Relaxed structures from a DFT study of interstitial Cu near the interface of SiO2 on Si0.75Ge0.25(001) strained to Si

They can include metastable forms and reference structures, such as a clean host or a free molecule. Learned potentials proposed many of the starting structures, and made any amorphous part.

A periodic cell (CuGe20H6O69Si113, net moment 1 μB), relaxed in r2SCAN:
209
Lattice="10.8886 0 0 0 10.8886 0 0.5327 0.1803 30.2467" pbc="T T T"
O 2.859 8.222 0.1
O 8.372 2.741 0.199
Si 1.732 7.102 0.534
Si 4.427 4.12 0.619
Si 3.977 9.334 0.612
Si 1.322 1.304 0.72
Si 7.264 1.632 0.702
Si 9.144 9.094 0.721
Si 9.48 3.798 0.829
Si 7.469 7.374 0.799
Si 2.835 5.414 1.817
Si 0.141 8.084 1.946
Si 5.581 8.206 1.944
Si 2.875 0.045 1.956
Si 5.708 2.791 2.036
Si 8.348 5.512 1.976
Si 8.179 10.886 2.079
Si 0.054 2.611 2.179
Cu 10.355 10.223 2.477
Si 4.208 6.774 3.249
Si 4.25 1.417 3.31
Si 1.526 4.076 3.299
Si 7.015 4.159 3.399
Si 9.712 6.783 3.396
Si 1.571 9.527 3.352
Si 6.84 9.535 3.428
Si 9.576 1.346 3.549
Si 2.914 2.782 4.676
Ge 5.541 5.453 4.732
Si 2.902 8.134 4.679
Si 8.323 8.195 4.689
Si 8.277 2.787 4.818
Ge 0.152 5.381 4.759
Ge 5.5 10.907 4.79
Ge 0.138 10.829 4.863
Ge 1.562 1.429 6.132
Ge 1.534 6.816 6.137
Ge 6.963 6.848 6.135
Si 4.16 9.494 6.149
Ge 6.924 1.397 6.189
Si 4.207 4.084 6.151
Si 9.67 4.056 6.195
Si 9.612 9.468 6.191
Si 5.545 2.756 7.549
Si 2.879 5.435 7.538
Si 8.307 5.428 7.518
Si 11.003 8.146 7.528
Si 5.553 8.189 7.523
Si 2.845 10.867 7.522
Si 8.299 10.875 7.544
Si 0.134 2.717 7.552
Si 4.183 1.378 8.866
Si 9.646 1.361 8.91
Si 1.522 4.061 8.89
Si 6.955 4.079 8.893
Si 4.211 6.826 8.902
Si 9.65 6.789 8.88
Si 1.479 9.51 8.879
Si 6.922 9.527 8.893
Si 8.297 8.156 10.22
Si 2.883 2.731 10.27
Si 8.305 2.741 10.282
Ge 5.575 5.431 10.285
Ge 11.005 5.396 10.263
Si 2.855 8.196 10.264
Ge 10.996 10.849 10.293
Ge 5.525 10.904 10.261
Si 9.597 9.465 11.646
Ge 1.534 1.363 11.678
Ge 6.895 1.411 11.694
Si 4.221 4.061 11.69
Si 9.659 4.056 11.699
Ge 1.518 6.787 11.665
Ge 6.978 6.824 11.695
Si 4.167 9.561 11.677
Si 11.04 2.712 13.044
Si 10.94 8.096 13.002
Si 5.557 8.23 12.992
Si 8.224 10.818 12.98
Si 2.913 5.426 13.062
Si 8.338 5.423 13.091
Si 2.861 10.897 13.13
Si 5.54 2.776 13.155
Si 9.606 1.282 14.245
Si 1.422 9.423 14.31
Si 1.557 4.052 14.403
Si 4.269 6.88 14.367
Si 6.88 9.523 14.423
Si 6.979 4.128 14.499
Si 9.65 6.794 14.493
Si 4.188 1.414 14.554
Si 10.899 10.746 15.578
Si 8.377 2.645 15.697
Si 2.809 8.153 15.697
Ge 11.093 5.406 15.814
Ge 5.773 5.736 15.838
Si 8.276 8.216 15.796
Si 3.03 2.97 15.937
Ge 5.581 10.913 15.902
O 1.077 0.887 16.284
Si 10.08 3.612 16.977
Si 7.302 1.157 17.149
Si 4.213 4.597 17.078
Si 1.819 6.57 17.118
Si 3.959 9.609 17.092
Si 9.422 9.753 17.09
Si 0.815 2.001 17.432
O 2.323 2.618 17.438
Ge 6.943 7.181 17.492
O 3.031 5.599 17.648
O 8.372 10.9 17.648
H 3.027 10.532 17.798
O 5.022 3.974 18.347
H 9.652 3.976 18.34
O 1.114 7.215 18.436
O 10 8.967 18.413
O 6.81 2.009 18.453
Si 5.348 8.569 18.607
O 11.21 1.201 18.751
Si 6.328 3.41 19.104
O 7.554 4.479 19.141
O 9.6 6.418 19.183
Si 10.64 7.674 19.164
Si 8.017 6.033 19.369
O 5.945 9.863 19.451
O 4.772 7.538 19.759
Si 10.932 1.244 20.338
O 5.859 3.124 20.609
O 9.342 1.19 20.705
O 11.048 8.143 20.658
O 0.682 2.618 20.868
Si 5.65 10.422 20.948
O 4.657 0.804 21.012
O 7.753 6.343 20.957
O 0.713 10.788 20.964
O 3.269 2.988 21.227
Si 4.576 7.682 21.366
Si 4.724 2.36 21.46
O 1.599 4.984 21.611
Si 10.945 9.45 21.605
O 7.05 10.91 21.569
O 3.049 7.285 21.717
Si 8.607 0.27 21.831
Si 1.788 3.363 21.77
O 4.946 9.211 21.775
O 9.365 9.728 21.863
O 5.531 6.685 22.197
Si 7.03 6.124 22.396
Si 2.338 6.086 22.536
O 7.009 4.563 22.852
O 5.215 2.547 22.996
O 0.803 9.175 23.003
O 8.757 0.993 23.262
O 1.521 2.84 23.273
O 3.482 5.257 23.33
O 1.347 6.698 23.649
O 7.722 6.977 23.588
Si 6.22 3.519 23.82
H 1.985 3.24 24.015
Si 0.68 8.071 24.172
O 10.033 7.763 24.479
Si 8.104 1.225 24.713
O 7.219 2.579 24.672
O 5.364 4.395 24.881
Si 3.935 5.136 24.866
Si 8.597 7.232 24.924
O 7.202 10.812 25.118
O 2.775 4.207 25.526
O 4.046 6.592 25.546
O 1.381 8.618 25.503
O 9.327 1.449 25.747
O 8.743 5.829 25.738
O 7.969 8.378 25.892
O 5.453 8.845 25.927
Si 6.899 9.572 26.127
H 2.836 10.617 26.053
O 0.772 2.7 26.357
Si 4.556 7.681 26.633
Si 2.161 9.456 26.642
Si 2.043 3.58 26.822
Si 10.171 2.255 26.855
O 9.381 3.633 27.208
Si 8.984 5.21 27.215
O 3.27 8.431 27.274
O 3.115 2.639 27.578
O 5.292 4.176 27.634
O 6.948 10.21 27.623
O 5.416 6.856 27.743
O 1.623 4.803 27.777
O 1.107 9.981 27.757
O 5.37 1.462 27.928
O 10.188 6.057 27.925
O 7.614 5.378 28.048
O 10.375 1.221 28.094
Si 4.578 2.838 28.23
Si 6.03 5.466 28.313
Si 6.18 0.271 28.685
Si 0.603 5.566 28.764
Si 11.057 10.803 28.784
O 1.439 6.771 29.448
O 9.95 9.79 29.414
O 5.157 10.233 29.533
O 7.25 1.016 29.635
H 7.759 7.346 29.597
O 4.458 3.12 29.823
O 10.966 4.516 29.866
O 5.775 5.387 29.919
H 2.375 2.481 30.027
O 1.025 0.384 30.07

A periodic cell (CuGe20H6O69Si113, charge +1), relaxed in r2SCAN:
209
Lattice="10.8886 0 0 0 10.8886 0 0.5327 0.1803 30.2467" pbc="T T T"
O 2.846 8.215 0.111
O 8.371 2.721 0.206
Si 1.717 7.09 0.522
Si 4.423 4.114 0.598
Si 3.972 9.329 0.591
Si 1.315 1.3 0.684
Si 7.259 1.608 0.69
Si 9.127 9.071 0.699
Si 9.477 3.792 0.806
Si 7.446 7.35 0.758
Si 2.833 5.41 1.809
Si 2.871 0.051 1.935
Si 0.136 8.085 1.941
Si 5.582 8.199 1.929
Si 5.704 2.779 2.019
Si 8.341 5.509 1.958
Si 8.191 10.877 2.077
Si 0.068 2.619 2.162
Cu 10.442 10.314 2.3
Si 4.213 6.763 3.239
Si 4.25 1.409 3.303
Si 1.526 4.08 3.301
Si 1.557 9.538 3.341
Si 7.007 4.15 3.382
Si 9.704 6.777 3.385
Si 6.843 9.526 3.418
Si 9.602 1.33 3.531
Si 2.912 2.773 4.683
Ge 5.549 5.449 4.731
Si 2.899 8.135 4.674
Si 8.316 8.184 4.704
Si 8.29 2.775 4.805
Ge 0.158 5.393 4.759
Ge 5.512 10.908 4.785
Ge 0.148 10.83 4.854
Ge 1.563 1.422 6.136
Si 4.212 4.081 6.15
Ge 1.54 6.82 6.138
Ge 6.959 6.837 6.139
Si 4.166 9.497 6.142
Ge 6.933 1.395 6.184
Si 9.678 4.055 6.185
Si 9.622 9.471 6.186
Si 5.559 2.757 7.55
Si 2.888 5.441 7.54
Si 8.316 5.43 7.52
Si 5.56 8.191 7.525
Si 11.017 8.152 7.532
Si 2.854 10.873 7.526
Si 8.31 10.881 7.546
Si 0.144 2.72 7.554
Si 4.197 1.379 8.869
Si 9.657 1.364 8.915
Si 1.53 4.066 8.892
Si 6.963 4.082 8.898
Si 4.221 6.828 8.907
Si 9.664 6.789 8.881
Si 1.489 9.515 8.886
Si 6.93 9.531 8.893
Si 8.308 8.159 10.219
Si 2.896 2.736 10.27
Si 8.316 2.744 10.287
Ge 5.588 5.437 10.29
Ge 11.018 5.401 10.268
Si 2.866 8.199 10.269
Ge 5.538 10.909 10.266
Ge 11.01 10.857 10.299
Si 9.608 9.47 11.645
Ge 1.548 1.37 11.681
Ge 6.906 1.416 11.698
Si 4.233 4.066 11.692
Si 9.67 4.061 11.702
Ge 1.529 6.791 11.669
Ge 6.991 6.829 11.697
Si 4.179 9.565 11.68
Si 11.053 2.717 13.048
Si 10.951 8.1 13.004
Si 5.571 8.235 12.995
Si 8.236 10.822 12.982
Si 2.925 5.432 13.065
Si 8.35 5.429 13.095
Si 2.874 10.902 13.133
Si 5.552 2.782 13.159
Si 9.617 1.287 14.246
Si 1.434 9.428 14.311
Si 1.569 4.058 14.406
Si 4.283 6.885 14.369
Si 6.894 9.528 14.427
Si 6.991 4.135 14.503
Si 9.663 6.798 14.497
Si 4.2 1.419 14.557
Si 10.912 10.751 15.581
Si 8.389 2.651 15.699
Si 2.821 8.158 15.696
Ge 11.105 5.41 15.817
Ge 5.785 5.742 15.84
Si 8.289 8.221 15.799
Si 3.042 2.974 15.941
Ge 5.593 10.918 15.902
O 1.089 0.899 16.274
Si 10.092 3.616 16.98
Si 4.223 4.603 17.08
Si 1.83 6.577 17.12
Si 3.969 9.615 17.09
Si 9.436 9.758 17.095
Si 7.313 1.162 17.15
Si 0.827 2.002 17.435
O 2.334 2.622 17.438
Ge 6.955 7.185 17.494
O 3.042 5.606 17.644
O 8.383 10.905 17.644
H 3.035 10.542 17.787
O 5.034 3.98 18.345
H 9.661 3.984 18.34
O 6.818 2.013 18.45
O 1.123 7.223 18.434
O 10.011 8.971 18.414
Si 5.356 8.573 18.606
O 0.33 1.192 18.744
Si 6.337 3.413 19.106
O 7.565 4.481 19.136
O 9.61 6.422 19.179
Si 10.65 7.678 19.168
Si 8.029 6.032 19.369
O 5.951 9.868 19.445
O 4.777 7.539 19.75
Si 10.938 1.243 20.334
O 5.865 3.127 20.608
O 9.348 1.187 20.696
O 11.058 8.145 20.661
O 0.686 2.622 20.851
Si 5.654 10.426 20.945
O 4.662 0.807 21.005
O 7.76 6.342 20.953
O 0.72 10.79 20.966
O 3.272 2.994 21.22
Si 4.579 7.683 21.358
Si 4.726 2.362 21.456
O 1.597 4.987 21.607
Si 10.951 9.453 21.609
O 7.054 10.911 21.565
O 3.052 7.285 21.708
Si 8.611 0.27 21.825
Si 1.789 3.365 21.759
O 4.95 9.212 21.767
O 9.37 9.729 21.861
O 5.534 6.683 22.187
Si 7.031 6.121 22.389
Si 2.343 6.087 22.529
O 7.011 4.562 22.85
O 5.216 2.547 22.992
O 0.803 9.177 23.01
O 8.761 0.995 23.256
O 1.517 2.836 23.26
O 3.488 5.254 23.319
O 7.721 6.977 23.582
O 1.365 6.702 23.655
Si 6.222 3.517 23.815
H 1.992 3.23 23.999
Si 0.682 8.068 24.173
O 10.038 7.744 24.479
Si 8.102 1.221 24.702
O 7.219 2.576 24.671
O 5.366 4.391 24.88
Si 3.937 5.13 24.853
Si 8.597 7.224 24.914
O 7.2 10.807 25.107
O 2.775 4.2 25.514
O 4.04 6.583 25.545
O 1.365 8.619 25.517
O 9.32 1.435 25.749
O 8.732 5.818 25.731
O 7.972 8.37 25.887
O 5.452 8.838 25.915
Si 6.899 9.563 26.107
H 2.825 10.62 26.065
O 0.768 2.688 26.355
Si 4.554 7.676 26.621
Si 2.159 9.451 26.646
Si 10.167 2.245 26.848
Si 2.043 3.571 26.803
O 9.381 3.622 27.212
Si 8.978 5.198 27.201
O 3.273 8.427 27.274
O 3.113 2.629 27.565
O 5.291 4.17 27.63
O 6.946 10.196 27.611
O 5.417 6.854 27.737
O 1.628 4.793 27.769
O 1.123 9.97 27.79
O 5.374 1.459 27.927
O 10.182 6.048 27.917
O 10.374 1.21 28.095
O 7.614 5.367 28.05
Si 4.574 2.832 28.215
Si 6.029 5.463 28.297
Si 6.178 0.257 28.664
Si 0.599 5.554 28.742
Si 11.039 10.787 28.78
O 1.424 6.76 29.444
O 9.925 9.764 29.397
O 5.15 10.223 29.517
O 7.25 0.985 29.632
H 7.746 7.336 29.555
O 4.441 3.116 29.813
O 10.966 4.501 29.849
H 2.352 2.431 29.939
O 5.771 5.384 29.91
O 0.956 0.358 30.116

A periodic cell (CuGe20H6O69Si113, charge +1), relaxed in HSE06:
209
Lattice="10.8886 0 0 0 10.8886 0 0.5327 0.1803 30.2467" pbc="T T T"
O 2.846 8.205 0.146
O 8.358 2.72 0.24
Si 4.427 4.124 0.612
Si 1.716 7.082 0.554
Si 3.969 9.322 0.617
Si 1.319 1.293 0.699
Si 7.251 1.604 0.717
Si 9.132 9.075 0.719
Si 9.47 3.784 0.831
Si 7.452 7.348 0.787
Si 2.841 5.412 1.834
Si 5.586 8.198 1.949
Si 2.86 0.036 1.961
Si 5.695 2.779 2.035
Si 8.343 5.508 1.983
Si 0.138 8.093 1.963
Si 8.196 10.878 2.096
Si 0.062 2.606 2.179
Cu 10.5 10.384 2.25
Si 4.241 1.408 3.315
Si 1.528 4.072 3.31
Si 4.216 6.764 3.258
Si 7.002 4.149 3.396
Si 9.705 6.783 3.4
Si 1.556 9.526 3.372
Si 6.847 9.525 3.43
Si 9.591 1.331 3.559
Si 2.909 2.77 4.696
Ge 5.547 5.448 4.746
Si 2.905 8.131 4.693
Si 8.316 8.185 4.715
Si 8.283 2.781 4.82
Ge 0.16 5.391 4.765
Ge 5.51 10.908 4.792
Ge 0.145 10.829 4.868
Ge 1.558 1.421 6.149
Ge 1.539 6.816 6.149
Ge 6.958 6.838 6.149
Ge 6.928 1.395 6.194
Si 4.207 4.079 6.16
Si 9.677 4.058 6.193
Si 4.167 9.499 6.154
Si 9.618 9.47 6.197
Si 2.885 5.437 7.549
Si 8.316 5.429 7.526
Si 5.558 8.192 7.533
Si 11.013 8.15 7.537
Si 2.853 10.871 7.534
Si 0.139 2.721 7.562
Si 5.554 2.757 7.557
Si 8.306 10.88 7.553
Si 4.192 1.379 8.873
Si 9.651 1.365 8.917
Si 1.526 4.064 8.897
Si 6.961 4.081 8.899
Si 4.217 6.828 8.91
Si 9.66 6.79 8.884
Si 1.486 9.512 8.887
Si 6.928 9.531 8.898
Si 8.305 8.159 10.219
Si 2.891 2.735 10.27
Si 8.31 2.743 10.287
Ge 5.584 5.436 10.288
Ge 11.014 5.402 10.27
Si 2.86 8.199 10.269
Ge 5.535 10.909 10.268
Ge 11.005 10.855 10.296
Si 9.603 9.468 11.641
Ge 1.543 1.367 11.677
Ge 6.901 1.416 11.701
Si 4.227 4.064 11.687
Si 9.663 4.061 11.697
Ge 1.524 6.792 11.672
Ge 6.985 6.83 11.695
Si 4.171 9.565 11.676
Si 11.045 2.717 13.036
Si 10.944 8.105 13.003
Si 5.56 8.235 12.987
Si 8.232 10.817 12.978
Si 2.923 5.428 13.059
Si 8.343 5.427 13.088
Si 2.868 10.899 13.129
Si 5.542 2.782 13.155
Si 9.616 1.286 14.234
Si 1.429 9.431 14.309
Si 1.561 4.054 14.39
Si 4.275 6.884 14.361
Si 6.882 9.524 14.415
Si 4.189 1.417 14.55
Si 6.981 4.135 14.491
Si 9.65 6.8 14.485
Si 10.901 10.752 15.573
Si 8.381 2.648 15.675
Si 2.816 8.155 15.688
Ge 11.098 5.41 15.79
Ge 5.779 5.745 15.83
Si 8.267 8.213 15.787
Si 3.024 2.971 15.928
Ge 5.585 10.913 15.89
O 1.068 0.884 16.295
Si 10.079 3.619 16.949
Si 7.307 1.164 17.129
Si 4.211 4.599 17.062
Si 1.82 6.57 17.103
Si 3.965 9.61 17.084
Si 9.416 9.752 17.069
Si 0.809 2.011 17.43
O 2.316 2.625 17.42
Ge 6.942 7.181 17.494
O 3.031 5.602 17.623
O 8.374 10.905 17.616
H 3.029 10.538 17.772
O 5.03 3.978 18.32
H 9.634 4.002 18.299
O 6.814 2.023 18.421
O 1.103 7.213 18.409
O 9.996 8.957 18.377
Si 5.345 8.574 18.611
O 11.198 1.241 18.758
Si 6.326 3.412 19.089
O 7.552 4.48 19.134
Si 10.638 7.678 19.145
O 9.598 6.425 19.179
Si 8.022 6.027 19.371
O 5.934 9.87 19.446
O 4.772 7.546 19.759
Si 10.924 1.266 20.345
O 5.842 3.119 20.584
O 11.054 8.166 20.627
O 9.338 1.208 20.717
O 0.673 2.634 20.882
Si 5.644 10.428 20.944
O 4.65 0.805 21.005
O 7.758 6.328 20.956
O 0.706 10.805 20.953
O 3.259 2.99 21.229
Si 4.715 2.36 21.447
Si 4.582 7.689 21.366
O 1.599 4.988 21.635
Si 10.939 9.463 21.582
O 7.046 10.914 21.555
O 3.062 7.28 21.718
Si 8.601 0.269 21.823
Si 1.785 3.368 21.781
O 4.943 9.219 21.771
O 9.359 9.73 21.83
O 5.55 6.706 22.197
Si 7.038 6.125 22.396
Si 2.343 6.096 22.546
O 6.993 4.569 22.859
O 5.215 2.546 22.977
O 0.782 9.183 22.985
O 8.748 0.96 23.269
O 1.523 2.835 23.28
O 3.483 5.269 23.343
O 7.75 6.966 23.584
O 1.361 6.725 23.655
Si 6.21 3.512 23.81
H 1.984 3.237 24.019
Si 0.681 8.094 24.164
O 10.046 7.771 24.504
Si 8.094 1.218 24.709
O 7.213 2.57 24.654
O 5.347 4.363 24.886
Si 3.933 5.125 24.872
Si 8.608 7.235 24.923
O 7.19 10.818 25.142
O 2.762 4.21 25.535
O 1.384 8.67 25.484
O 4.059 6.571 25.566
O 9.315 1.454 25.744
O 8.753 5.839 25.75
O 7.962 8.379 25.884
O 5.448 8.836 25.945
Si 6.891 9.566 26.129
H 2.847 10.641 26.107
O 0.768 2.689 26.378
Si 4.55 7.671 26.64
Si 2.162 9.463 26.648
Si 2.039 3.574 26.824
Si 10.162 2.248 26.851
O 9.38 3.628 27.215
Si 8.983 5.205 27.215
O 3.257 8.418 27.271
O 3.118 2.642 27.581
O 5.306 4.165 27.65
O 6.931 10.195 27.635
O 1.62 4.786 27.795
O 5.403 6.85 27.762
O 1.106 9.964 27.781
O 10.183 6.041 27.948
O 5.366 1.46 27.966
O 10.357 1.199 28.086
O 7.614 5.38 28.051
Si 4.575 2.84 28.236
Si 6.032 5.464 28.313
Si 6.17 0.254 28.694
Si 0.595 5.543 28.773
Si 11.035 10.786 28.776
O 9.936 9.766 29.42
O 1.422 6.739 29.485
O 5.145 10.221 29.549
H 7.757 7.328 29.586
O 7.24 0.975 29.665
O 4.432 3.137 29.827
O 10.958 4.492 29.876
O 5.784 5.382 29.925
H 2.388 2.442 29.993
O 0.971 0.377 30.092

A periodic cell (CuGe20H6O69Si113, net moment 1 μB), relaxed in HSE06:
209
Lattice="10.8886 0 0 0 10.8886 0 0.5327 0.1803 30.2467" pbc="T T T"
O 2.861 8.21 0.13
O 8.363 2.736 0.231
Si 4.434 4.128 0.63
Si 1.734 7.093 0.564
Si 3.977 9.324 0.634
Si 1.328 1.292 0.736
Si 7.259 1.624 0.728
Si 9.151 9.095 0.738
Si 7.479 7.372 0.827
Si 9.474 3.787 0.853
Si 2.846 5.413 1.839
Si 2.868 0.027 1.979
Si 5.703 2.789 2.049
Si 8.355 5.509 2
Si 0.147 8.089 1.968
Si 5.587 8.204 1.962
Si 8.188 10.885 2.1
Si 0.051 2.596 2.195
Cu 10.428 10.302 2.41
Si 4.245 1.414 3.319
Si 1.532 4.064 3.306
Si 4.215 6.773 3.265
Si 7.013 4.157 3.409
Si 9.715 6.787 3.409
Si 1.576 9.511 3.382
Si 6.849 9.53 3.438
Si 9.57 1.345 3.577
Si 2.915 2.776 4.686
Ge 5.543 5.45 4.744
Si 2.916 8.125 4.696
Si 8.327 8.193 4.696
Si 8.274 2.795 4.829
Ge 0.159 5.376 4.76
Ge 5.503 10.905 4.792
Ge 0.14 10.825 4.872
Ge 1.563 1.425 6.14
Ge 1.539 6.809 6.143
Ge 6.967 6.847 6.141
Ge 6.924 1.396 6.194
Si 4.206 4.079 6.158
Si 9.674 4.057 6.199
Si 4.166 9.494 6.156
Si 9.614 9.465 6.196
Si 2.882 5.43 7.542
Si 8.311 5.426 7.519
Si 11.005 8.142 7.526
Si 5.556 8.188 7.526
Si 2.849 10.864 7.525
Si 8.301 10.873 7.543
Si 0.134 2.716 7.554
Si 5.545 2.755 7.551
Si 4.184 1.376 8.864
Si 9.645 1.361 8.906
Si 1.523 4.058 8.888
Si 6.958 4.076 8.888
Si 4.212 6.826 8.899
Si 9.652 6.788 8.876
Si 1.48 9.505 8.874
Si 6.925 9.525 8.89
Si 8.3 8.155 10.213
Si 2.885 2.729 10.263
Si 8.305 2.739 10.276
Ge 5.577 5.43 10.277
Ge 11.007 5.396 10.258
Si 2.854 8.194 10.258
Ge 10.996 10.847 10.283
Ge 5.527 10.903 10.256
Si 9.598 9.463 11.636
Ge 1.535 1.36 11.667
Ge 6.895 1.411 11.691
Si 4.222 4.059 11.679
Si 9.657 4.056 11.688
Ge 1.518 6.787 11.661
Ge 6.978 6.824 11.686
Si 4.164 9.56 11.667
Si 11.038 2.711 13.026
Si 2.916 5.423 13.05
Si 10.939 8.1 12.994
Si 5.552 8.229 12.978
Si 8.226 10.812 12.97
Si 5.535 2.776 13.146
Si 8.336 5.421 13.077
Si 2.861 10.894 13.119
Si 9.61 1.281 14.227
Si 1.423 9.426 14.302
Si 1.554 4.048 14.38
Si 4.267 6.88 14.352
Si 6.875 9.519 14.406
Si 4.182 1.412 14.541
Si 6.976 4.129 14.481
Si 9.643 6.795 14.474
Si 10.894 10.747 15.565
Si 8.374 2.642 15.667
Si 2.809 8.15 15.683
Ge 11.092 5.406 15.78
Ge 5.772 5.738 15.821
Si 8.259 8.207 15.778
Si 3.017 2.967 15.918
Ge 5.578 10.909 15.883
O 1.059 0.87 16.304
Si 10.071 3.616 16.94
Si 7.301 1.159 17.122
Si 4.204 4.594 17.053
Si 1.814 6.564 17.094
Si 3.961 9.603 17.079
Si 9.407 9.746 17.058
Si 0.801 2.01 17.423
O 2.308 2.622 17.413
Ge 6.935 7.175 17.487
O 3.025 5.596 17.62
O 8.368 10.9 17.614
H 3.027 10.527 17.777
O 5.022 3.973 18.315
H 9.629 3.998 18.292
O 6.811 2.019 18.418
O 1.098 7.205 18.405
O 9.991 8.954 18.37
Si 5.342 8.568 18.605
O 11.194 1.253 18.762
Si 6.32 3.409 19.081
O 7.544 4.478 19.135
Si 10.632 7.675 19.136
O 9.591 6.422 19.179
Si 8.013 6.027 19.368
O 5.932 9.863 19.446
O 4.771 7.542 19.761
Si 10.921 1.267 20.346
O 5.838 3.116 20.578
O 11.049 8.164 20.618
O 9.335 1.207 20.72
O 0.669 2.63 20.898
Si 5.644 10.423 20.941
O 0.702 10.803 20.947
O 4.65 0.801 21.004
O 7.755 6.328 20.955
O 3.257 2.981 21.232
Si 4.715 2.356 21.445
Si 4.583 7.686 21.366
O 1.603 4.985 21.633
Si 10.936 9.46 21.575
O 7.044 10.91 21.553
O 3.062 7.279 21.72
Si 8.599 0.266 21.825
Si 1.787 3.366 21.789
O 4.942 9.217 21.772
O 9.357 9.728 21.827
O 5.55 6.706 22.2
Si 7.04 6.126 22.398
Si 2.342 6.093 22.547
O 6.993 4.569 22.856
O 5.218 2.545 22.973
O 0.785 9.181 22.973
O 8.746 0.956 23.269
O 1.53 2.841 23.29
O 3.479 5.27 23.349
O 1.346 6.721 23.644
O 7.751 6.965 23.587
Si 6.211 3.511 23.81
H 1.98 3.253 24.032
Si 0.68 8.096 24.158
O 10.042 7.786 24.495
O 7.215 2.571 24.649
Si 8.101 1.221 24.714
O 5.346 4.361 24.881
Si 3.934 5.131 24.88
Si 8.61 7.241 24.929
O 7.199 10.822 25.15
O 2.762 4.223 25.545
O 1.398 8.666 25.468
O 4.074 6.581 25.558
O 9.33 1.47 25.732
O 8.766 5.847 25.753
O 7.964 8.385 25.886
O 5.454 8.844 25.955
Si 6.896 9.575 26.146
H 2.858 10.633 26.091
O 0.776 2.701 26.379
Si 4.557 7.675 26.647
Si 2.164 9.464 26.641
Si 2.045 3.583 26.84
Si 10.17 2.258 26.854
O 9.383 3.637 27.209
Si 8.993 5.214 27.224
O 3.256 8.416 27.264
O 3.128 2.649 27.584
O 5.315 4.169 27.65
O 6.939 10.206 27.645
O 1.096 9.97 27.749
O 1.622 4.791 27.809
O 5.407 6.85 27.763
O 10.196 6.047 27.949
O 5.369 1.461 27.964
O 7.619 5.391 28.046
O 10.36 1.204 28.078
Si 4.586 2.844 28.246
Si 6.038 5.466 28.325
Si 6.176 0.265 28.712
Si 0.602 5.553 28.794
Si 11.057 10.801 28.777
O 9.965 9.791 29.435
O 1.438 6.75 29.487
H 7.773 7.336 29.628
O 5.156 10.228 29.561
O 7.245 1.002 29.667
O 4.45 3.142 29.832
O 10.958 4.507 29.892
O 5.791 5.384 29.93
O 1.041 0.405 30.041
H 2.417 2.484 30.084
